First-principles data

Cu2NiIn [P4/mmm]; MACE-MPA-0 (machine-learned potential); shear modulus (Hill average): 46.30 GPa; Young's modulus (Hill average): 122.9 GPa; elastic constant C11: 145.6 GPa; elastic constant C12: 111.6 GPa; elastic constant C13: 95.61 GPa; elastic constant C33: 167.1 GPa
O3 Pd1 Ra1 [#186]; PET-MAD-S 1.6 (machine-learned potential); shear modulus (Hill average): 31.67 GPa; Young's modulus (Hill average): 83.19 GPa; elastic constant C11: 126.4 GPa; elastic constant C12: 48.71 GPa; elastic constant C13: 32.71 GPa; elastic constant C33: 194.2 GPa
Ag2 B1 Ga1 S1 Se3 [#1]; PET-OMat-S (machine-learned potential); shear modulus (Hill average): 18.42 GPa; Young's modulus (Hill average): 50.00 GPa; highest zone-centre vibration of the computed cell: 591.3 cm⁻¹; energy of mixing from Ag2B2SSe3 and Ag2Ga2SSe3 in the C2 structure: -0.365 meV/atom; Poisson's ratio (Hill average): 0.357; longitudinal speed of sound in a polycrystal: 3.917 km/s
Cd1 Ge2 O8 Zn3 [#166]; PET-OMAD-S (machine-learned potential); shear modulus (Hill average): 54.84 GPa; Young's modulus (Hill average): 148.6 GPa; elastic constant C11: 254.9 GPa; elastic constant C12: 132.6 GPa; elastic constant C13: 129.5 GPa; elastic constant C33: 243.2 GPa
Al1 Ru2 Sc3 [#123]; PET-OMAD-S (machine-learned potential); shear modulus (Hill average): 57.93 GPa; Young's modulus (Hill average): 148.5 GPa; elastic constant C11: 216.0 GPa; elastic constant C12: 69.30 GPa; elastic constant C13: 74.56 GPa; elastic constant C33: 161.4 GPa
C3 Ge1 Sn4 [#121]; PET-MAD-S 1.6 (machine-learned potential); shear modulus (Hill average): 55.59 GPa; Young's modulus (Hill average): 140.7 GPa; elastic constant C11: 150.3 GPa; elastic constant C12: 73.37 GPa; elastic constant C13: 76.47 GPa; elastic constant C33: 145.7 GPa
Al1 Ni7 [#139]; EAM (force field); shear modulus (Hill average): 73.65 GPa; Young's modulus (Hill average): 194.0 GPa; elastic constant C11: 224.2 GPa; elastic constant C12: 157.7 GPa; elastic constant C13: 154.7 GPa; elastic constant C33: 212.2 GPa
ordered In0.8Al0.2P [#160]; PET-OMAD-S (machine-learned potential); shear modulus (Hill average): 32.55 GPa; Young's modulus (Hill average): 84.31 GPa; elastic constant C11: 118.1 GPa; elastic constant C12: 46.38 GPa; elastic constant C13: 39.92 GPa; elastic constant C33: 128.4 GPa
Ag1 Al2 Sc3 [#123]; DFT-PBEsol; shear modulus (Hill average): 36.99 GPa; Young's modulus (Hill average): 96.71 GPa; elastic constant C11: 116.4 GPa; elastic constant C12: 52.90 GPa; elastic constant C13: 80.00 GPa; elastic constant C33: 95.08 GPa
I6 La1 Na2 Rb1 [#146]; DFT-PBEsol; shear modulus (Hill average): 3.62 GPa; Young's modulus (Hill average): 9.84 GPa; elastic constant C11: 16.40 GPa; elastic constant C12: 10.51 GPa; elastic constant C13: 8.77 GPa
Hf4 N3 O1 [#65]; MACE-MPA-0 (machine-learned potential); shear modulus (Hill average): 97.20 GPa; Young's modulus (Hill average): 258.8 GPa; Poisson's ratio (Hill average): 0.331; longitudinal speed of sound in a polycrystal: 5.317 km/s; transverse speed of sound in a polycrystal: 2.671 km/s; elastic Debye temperature: 392.2 K
MnPt5 [Cmmm]; SevenNet-0 (machine-learned potential); shear modulus (Hill average): 33.98 GPa; Young's modulus (Hill average): 96.58 GPa; Poisson's ratio (Hill average): 0.421; longitudinal speed of sound in a polycrystal: 3.650 km/s; transverse speed of sound in a polycrystal: 1.348 km/s; elastic Debye temperature: 183.8 K
As4 Cd1 Ga2 Sn1 [#121]; PET-MAD-S 1.6 (machine-learned potential); shear modulus (Hill average): 30.15 GPa; Young's modulus (Hill average): 76.99 GPa; elastic constant C11: 83.22 GPa; elastic constant C12: 43.76 GPa; elastic constant C13: 44.47 GPa; elastic constant C33: 85.82 GPa
ordered AlSb0.5As0.5 [#115], SL with (m, n) = (1, 1); PET-OMat-S (machine-learned potential); shear modulus (Hill average): 32.72 GPa; Young's modulus (Hill average): 82.46 GPa; Poisson's ratio (Hill average): 0.260; Vickers hardness (empirical estimate): 4.940 GPa; longitudinal speed of sound in a polycrystal: 5.096 km/s; transverse speed of sound in a polycrystal: 2.901 km/s
CsCO3 [R-3c]; SevenNet-l3i5 (machine-learned potential); shear modulus (Hill average): 3.01 GPa; Young's modulus (Hill average): 8.40 GPa; elastic constant C11: 25.86 GPa; elastic constant C12: 15.60 GPa; elastic constant C13: 11.83 GPa; elastic constant C33: 11.06 GPa
Al2 As2 In1 P1 [#119]; DFT (LDA); shear modulus (Hill average): 37.59 GPa; Young's modulus (Hill average): 96.64 GPa; elastic constant C11: 134.2 GPa; elastic constant C12: 34.67 GPa; elastic constant C13: 58.20 GPa